{"compound": "otherwise unpassivated GaN(11-20) surface", "system": "reaction H2O(g) + C2H5* → OH* + C2H6(g) (exchange with a surface group; the molecule's H atom bonds to the surface group's C atom, and the rest of the molecule stays on the surface) at a surface Ga atom, a neighbouring N bears H, 1.14 nm² cell", "method": "transition-state theory on ωB97M-V//r2SCAN+rVV10", "remark": "not checked against measurements", "log10 of the rate of crossing the barrier in s⁻¹ (from the gas at 1 Torr, per free site, 700 °C)": 2.2, "log10 of the rate of crossing the barrier in s⁻¹ (from the gas at 1 Torr, per free site, 900 °C)": 2.2, "log10 of the rate of crossing the barrier in s⁻¹ (from the gas at 1 Torr, per free site, 1100 °C)": 2.3, "log10 of the rate constant of crossing the barrier in s⁻¹ (from the adsorbed state, 700 °C)": 5.9, "log10 of the rate constant of crossing the barrier in s⁻¹ (from the adsorbed state, 900 °C)": 7.2, "log10 of the rate constant of crossing the barrier in s⁻¹ (from the adsorbed state, 1100 °C)": 8.1}
{"compound": "the reaction AlH(CH3)2* → Al(CH3)2* + H* on Al-terminated RuAl(100) precovered with 2.5 (EtCp) per nm²", "system": "1.61 nm² cell", "method": "RPBE//rev-vdW-DF2", "remark": "the layer rearranges into a higher form than its reference, and a lower one may exist; an adsorbed state may be short-lived; the search may have missed a lower arrangement of the layer", "reverse activation barrier from the separately adsorbed products [eV]": 0.13}
{"compound": "V_O+F near the SiO2/4H-SiC polar-face interfaces", "system": "0.7 Å into the amorphous SiO2 from interface 2, the C face, (000-1), of 4H-SiC against SiO2", "method": "HSE06", "remark": "one site in one model; its depth differs with its charge; not checked against measurements", "binding energy (positive if bound) relative to interstitial F 7.3 Å into the 4H-SiC (Fermi level at the VBM of 4H-SiC) [eV]": 4.36, "binding energy (positive if bound) relative to interstitial F 7.3 Å into the 4H-SiC (Fermi level at mid-gap of 4H-SiC) [eV]": 4.99, "binding energy (positive if bound) relative to interstitial F 7.3 Å into the 4H-SiC (Fermi level at the CBM of 4H-SiC) [eV]": 4.75}
{"compound": "Bi on Ti's site in amorphous Ru50Ti50", "system": "mean over sites", "method": "PBEsol on r2SCAN geometries", "remark": "the same calculation in r2SCAN missed its lab check; a learned potential made the glass; only 1 site gave a value; sites were chosen for an easy hop of the host's atom", "activation energy of the vacancy hop relative to Ti's own (barrier difference less binding) [eV]": -0.97}
{"compound": "amorphous GaZnO_x (Ga/Zn = 5/1)", "system": "mean spectrum of 8 random O atoms, defect-free, quenched sample 1, 1 eV broadening, energy scale calibrated to ZnO's measured peak", "method": "LAK with a full core hole on r2SCAN geometries", "remark": "such values missed their lab check; a learned potential made the glass", "onset of the O K-edge absorption (where the cross-section reaches 0.25 Mb) [eV]": 532.69, "centroid of the O K-edge absorption (over 528 to 548 eV) [eV]": 538.77, "peak energy of the O K-edge absorption (the only peak) [eV]": 534.7}
{"compound": "tungsten disilicide", "space_group": "#139", "system": "C11b structure, in tension along [111], other stresses relaxed", "method": "r2SCAN", "remark": "past the first instability in r2SCAN", "transverse strain (perpendicular to the load and to [1-10], at 19.7% tensile strain) [%]": -2.2, "transverse strain (perpendicular to the load and to [1-10], at 20% tensile strain) [%]": -2.2}
{"compound": "H3O⁺ attack on SiH2(OH)-SiH3 (a molecular model of silicon) in water with hydrolysis of the Si–Si bond", "system": "3 further explicit waters, etchant at 1 mol/L, an alternative to the lowest path found, associative path", "method": "DLPNO-CCSD(T)/CBS//B3LYP-D4 plus ωB97M-V/SMD solvation", "remark": "this method missed its lab check; probably too high, as the hydronium must stay beside the bond", "Gibbs energy barrier at 25 °C (largest rise from the reactants or any minimum reached first) [kJ/mol]": 168.9}
{"compound": "a-SiO2 (4.1 OH/nm²)", "system": "band of the rock of CH3 bonded to C (mixed with the C-C stretch of CH2 bonded to C and Si; wag of CH2 bonded to C and Si; one mode per cell) at the reacting site after the step O-H* + Si(nPr)Cl3 → O-Si(nPr)Cl2* + HCl, 1.5 nm² cell", "method": "rev-vdW-DF2", "remark": "not checked against measurements; one small patch, and a learned potential made the glass; the product may have lower forms", "infrared intensity (per cell, field normal to the surface) [km/mol]": 1.5}
{"compound": "amorphous InGaZnO4 with 6.9 OH per nm²", "system": "band of the Zn-O stretch of OH bonded to two Zn (one mode per cell) at the reacting site after the step O-AlCl2* + H2O → O-AlCl(OH)* + HCl (earlier: AlCl3 monomer binds at O-H and loses Cl as HCl), 1.2 nm² cell", "method": "r2SCAN+rVV10", "remark": "such values missed their lab check in r2SCAN+rVV10; one small patch, and a learned potential made the glass; noisy force constants; the product may have lower forms; less sure, as it couples to atoms that were held", "harmonic wavenumber [cm-1]": 384}
{"compound": "Ta2N", "space_group": "P-3m1", "system": "free-standing 0.71 nm thick (10-10) film, 8 atomic layers, both faces Ta-terminated and cut 0.89 Å above the next Ta layer, 300 K, current along [0001]", "method": "PBEsol on rescaled r2SCAN geometries", "remark": "not checked against measurements; functionals differ widely on its moments", "ballistic conductance per width (Fermi level shifted by -0.2 eV) [G₀/nm]": 6.62, "ballistic conductance per width (Fermi level shifted by -0.1 eV) [G₀/nm]": 7.36, "ballistic conductance per width (Fermi level shifted by +0.1 eV) [G₀/nm]": 6.57, "ballistic conductance per width (Fermi level shifted by +0.2 eV) [G₀/nm]": 7.04}
{"compound": "ligand-exchange pathway from VCl4 + AlI3 to VCl3I + AlClI2 in the gas phase", "method": "PBE0-D3(BJ)//ωB97X-D3(BJ)", "remark": "not checked against measurements", "reaction enthalpy at 298 K [kJ/mol]": -6.7}
{"compound": "amorphous In-Ga-Zn oxide (In:Ga:Zn = 2:3:1)", "system": "O atom (bonded to 3 In and 1 Ga; 2.88 Å from the defect) at interstitial H (charge +1; as a hydroxyl; nearest metals Ga at 2.4 Å, In at 2.5 Å, Ga at 2.5 Å, Ga at 2.8 Å and Ga at 3.0 Å)", "method": "r2SCAN", "remark": "not checked against measurements; a learned potential made the glass; includes a lasting rearrangement of the glass; without the cell's charged background, about 0.2 eV higher per unit of positive charge; with the core hole its sign may differ", "initial-state O 1s binding-energy shift (relative to its element's mean in the defect-free film) [eV]": -0.15, "initial-state O 1s binding-energy shift (relative to the same atom without the defect) [eV]": 0.24}
{"compound": "Si dangling bond (backed by two Si and one O) with added CH3 near the interface of HfO2/SiO2 on Si(001)", "system": "0.5 Å into the Si from interface 4, the lower (001) face of Si against SiO2", "method": "HSE06", "remark": "one site in one model; the site was built around H, so may be tight; a lower structure may be missing; its depth differs with its charge; not checked against measurements", "binding energy (positive if bound) relative to a free CH3 radical (charge 0 before and after) [eV]": 3.44, "binding energy (positive if bound) relative to a free CH3 radical (Fermi level at the VBM of Si) [eV]": 3.20, "binding energy (positive if bound) relative to a free CH3 radical (Fermi level at mid-gap of Si) [eV]": 3.44, "binding energy (positive if bound) relative to a free CH3 radical (Fermi level at the CBM of Si) [eV]": 3.41}
{"compound": "interstitial O near the interface of SiO2 on Si0.5Ge0.5(001) strained to Si", "system": "0.1 Å into the Si0.5Ge0.5 from interface 1, bonded to 2 Si at charge 0, bonded to 2 Si at charge -2", "method": "HSE06", "remark": "one site in one model; one charge is only metastable; its rebonding leaves an atom further out short of a bond; this method missed its lab check; includes rebonding", "mass-weighted displacement ΔQ between the charge states (0/-2) [amu^½ Å]": 16.1}
{"compound": "splitting of surface-bound AlH(N(CH3)2) into surface-bound AlH and N(CH3)2 fragments on the Al-terminated (100) face of NiAl", "method": "harmonic transition-state theory on r2SCAN+rVV10//rev-vdW-DF2", "remark": "the same calculation in rev-vdW-DF2 missed its lab check on barriers", "log10 of the forward rate constant in s⁻¹ (200 °C)": 4.8, "log10 of the forward rate constant in s⁻¹ (300 °C)": 6.3, "log10 of the forward rate constant in s⁻¹ (400 °C)": 7.4, "log10 of the backward rate constant in s⁻¹ (300 °C, per site at unit coverages)": 3.6}
{"compound": "cuprite (dicopper oxide)", "system": "hydrogen–chlorine complex (H_i–Cl_O), charge -2, C1 symmetry, local vibrational mode: the 3rd highest of 3", "method": "HSE06 at r2SCAN's lattice", "remark": "the structure may be metastable in r2SCAN", "harmonic wavenumber [cm-1]": 959}
{"compound": "thermal-mode ALD of Mo5Si3, step 1 Mo(C6H6)2, step 2 SiCl4, step 3 H2, on the Si-terminated Mo5Si3(110) growth surface", "system": "doses: 10 Pa for 2 s then 100 Pa for 10 s then 100 Pa for 10 s, with 5 s purges", "method": "a mean-field microkinetic model on optB88-vdW//rev-vdW-DF2 (worse than guessing on published processes)", "remark": "this model missed its lab check; the model has no sink for the precursor's carbon, so any that stays limits growth; no growth of Mo5Si3; that may be false, as this functional puts deposition too far uphill; the lack of growth may be false, as a ligand can't leave in the model", "net Mo growth per cycle (100 °C) [atoms/nm²]": 0.00, "net Si growth per cycle (100 °C) [atoms/nm²]": 0.00, "net Mo growth per cycle (200 °C) [atoms/nm²]": 0.00, "net Si growth per cycle (200 °C) [atoms/nm²]": 0.00, "net Mo growth per cycle (300 °C) [atoms/nm²]": 0.00, "net Si growth per cycle (300 °C) [atoms/nm²]": 0.0054}
{"compound": "bare monoclinic HfO2(001)", "system": "surface O atom (bonded to 2 Hf, and to Si of the adsorbate; level with the adsorbate-free surface's top heavy atom) beside intact adsorbed SiF4, coverage 0.95 per nm²", "method": "PBEsol ΔSCF on r2SCAN+rVV10 geometries", "remark": "its lab check passed, but had no case like this; the surface is metastable, as it has a lower form; at best metastable, as a reacted form is lower; a bond of the surface opens", "core-level O 1s binding energy (from the vacuum level of the adsorbate-free surface, calibrated to one measured line) [eV]": 537.46, "core-level O 1s binding-energy shift (relative to the substrate's own line) [eV]": 1.28}
{"compound": "post-reactive complex in the gas-phase abstraction reaction of ZrF4 with SiCl3 to give ZrF3 and SiCl3F", "system": "doublet", "method": "ωB97X-D3(BJ)", "Zr-F distance (bond that the reaction breaks) [Å]": 4.65, "Zr-F Mayer bond order (bond that the reaction breaks)": 0.00, "Si-F distance (bond that the reaction forms) [Å]": 1.60, "Si-F Mayer bond order (bond that the reaction forms)": 1.16}
{"compound": "reactant complex of the gas-phase protolysis Pt(CH3)2(cod) + H2O2 → Pt(CH3)(OOH)(cod) + CH4", "system": "singlet; cod: 1,5-cyclooctadiene", "method": "ωB97X-D3(BJ)", "Pt-C distance (bond that the reaction breaks) [Å]": 2.06, "Pt-C Mayer bond order (bond that the reaction breaks)": 0.97, "H-O distance (bond that the reaction breaks) [Å]": 0.98, "H-O Mayer bond order (bond that the reaction breaks)": 0.85, "Pt-O distance (bond that the reaction forms) [Å]": 3.33, "Pt-O Mayer bond order (bond that the reaction forms)": 0.08}
{"compound": "zinc-blende indium(III) phosphide", "space_group": "#216", "system": "phosphorus–phosphorus complex (P_In–P_In), charge +1, spin 1/2, about C1 symmetry, nucleus: In with 4 P at 2.54 to 2.67 Å, 2.55 Å from the atom with the most spin", "method": "DD-PBE0 on HSE06 geometries", "remark": "this charge is never the stable one", "net spin on the atom (in its Voronoi cell) [electrons]": 0.036}
{"compound": "w-aluminum nitride", "system": "zirconium–magnesium complex (Zr_Al–Mg_Al), charge -1, spin 1/2, about Cs symmetry, nucleus: Al with 4 N at 1.87 to 1.88 Å, 2.96 Å from the atom with the most spin, mean of 2 alike", "method": "DD-PBE0 on HSE06 geometries", "quadrupole coupling eQVzz/h of ²⁷Al [MHz]": 2.88, "net spin on the atom (in its Voronoi cell) [electrons]": 0.018}
{"compound": "Ta segregant at the Ti-terminated Rh(111)/TiN(111) coincidence interface", "system": "one solute atom per 1.00 nm², matched at 16:13 surface cells, rotated by 13.9°, TiN strained by -0.4% and -0.4%", "method": "PBEsol", "remark": "the same calculation in r2SCAN missed its lab check; an idealized interface, with no sites tried inside the TiN; the conductor would break within itself first", "Rice-Wang change in the work of separation per solute atom (negative if embrittling) (solute on the TiN fracture surface) [eV]": 4.36}
{"compound": "amorphous indium gallium zinc oxide with an atomic ratio of In:Ga:Zn = 1:4:1", "system": "O atom (bonded to 3 Ga and 1 Zn; 3.29 Å from the defect) at interstitial H (charge +1; as a hydroxyl; nearest metals Zn at 2.5 Å, Ga at 2.6 Å, In at 2.6 Å, Ga at 2.8 Å and Ga at 2.8 Å)", "method": "LAK on r2SCAN geometries", "remark": "such values missed their lab check; a learned potential made the glass; includes a lasting rearrangement of the glass", "quadrupole coupling C_Q of ¹⁷O [MHz]": 3.58}